Computed values

With r²SCAN+rVV10, we obtain for a film of tetragonal Ni3P (100) on cubic Si (100), fit 2 (remark: this method failed a lab check: work of separation) a work of separation W_sep of 3.11 J/m2.

Calculations on a film of cubic K2Te (111) on hexagonal GaN (11-20) with r²SCAN+rVV10 yield a work of separation W_sep of 0.373 J/m2, a shortest interatomic distance across the interface of 2.79 Å and an interface dipole of -1.87 eV.

With a dielectric-dependent hybrid+SOC, we obtain for a PbSnO3/BaSn0.25Ti0.75O3 heterostructure on PbSnO3(001) (remark: this method failed a lab check: barrier for electrons) a conduction band offset ΔE_c (positive if lower in PbSnO3) of -0.155 eV.

With r²SCAN+rVV10 with HSE06 band edges, we obtain for Fm-3m Al(100) on Cmc21 Al4CO4(010), fit 2 (remark: this method failed a lab check: a barrier's change between two metals on one substrate) a φ_Bn of 1.91 eV and a φ_Bp of 3.30 eV.

With r²SCAN+rVV10, we obtain for a film of monoclinic PrCuS2 (001) on hexagonal LaSeF (0001) a work of separation W_sep of 1.24 J/m2, a shortest interatomic distance across the interface of 2.54 Å and an interface dipole of -0.132 eV.

With r²SCAN+rVV10 with HSE06 band edges, we obtain for the cubic Si (111)/SiO2 (100) [P41212] heterointerface, fit 2 a valence band offset ΔE_v (positive if lower in SiO2) of 3.73 eV and a conduction band offset ΔE_c (positive if lower in SiO2) of -2.71 eV. When the interface of SiO2 with Si is measured, the valence band offset is 4.5 eV (Si's edge is the higher, thermally grown non-crystalline SiO2 on crystalline Si) and the conduction band offset is 3.2 eV (SiO2's edge is the higher).

Calculations on a film of cubic Nb (110) on monoclinic InTaO4 (010) with r²SCAN+rVV10 (remark: this method failed a lab check: work of separation) yield a work of separation W_sep of 2.80 J/m2.

Calculations on a film of hexagonal Cr2AlC (0001) on tetragonal PbTiO3 (100) with r²SCAN+rVV10 yield a shortest interatomic distance across the interface of 1.96 Å and an interface dipole of 1.17 eV.

Calculations on a film of tetragonal ZrS (001) on cubic Cu (100), fit 2 with r²SCAN+rVV10 yield a work of separation W_sep of 1.37 J/m2, a shortest interatomic distance across the interface of 2.28 Å and a V_CPD of -1.25 eV.

With a dielectric-dependent hybrid+SOC, we obtain for a BaSnO3/Ba0.5Sr0.5HfO3 heterostructure on LaInO3(001) a valence band offset ΔE_v (positive if lower in Ba0.5Sr0.5HfO3) of -0.0728 eV, a calculated E_g(BaSnO3) of 3.04 eV and a calculated E_g(Ba0.5Sr0.5HfO3) of 6.00 eV.

With r²SCAN with hybrid band edges, we obtain for 4H-SiC covered by a-Zr0.9Be0.1O1.9 (remark: a learned potential made the glass; this method failed a lab check: barrier for electrons) a conduction band offset ΔE_c (positive if lower in 4H-SiC) of 0.379 eV.

Calculations on a film of triclinic HfZrO4 (110) [baddeleyite (110)] on cubic SrSe (100) with r²SCAN+rVV10 yield a work of separation W_sep of 0.748 J/m2, a shortest interatomic distance across the interface of 2.52 Å and an interface dipole of -0.263 eV.